When Mn2FeSn (space group F-43m) is calculated with DFT-PBEsol (remark: doubtful), the E_f is 0.08 eV per atom.